DFT results

Hf2 Pt4 Sb4 Zr1 in I-42m, As_Sb defect, site 4e at 0 0 0.27, in the growth that favours it most by r2SCAN with HSE06 band edges => defect formation energy ΔH_D,q (q = 0, E_F = E_V) 0.59 eV
Ga1 K6 Na3 Sb4 in P6_3/mmc, Sb_i defect, in the growth that favours it most by r2SCAN+rVV10 with HSE06 band edges => defect formation energy ΔH_D,q (q = +1, E_F = E_V) 0.84 eV, defect formation energy ΔH_D,q (q = 0, E_F = E_V) 0.86 eV, defect formation energy ΔH_D,q (q = -2, E_F = E_V) 3.10 eV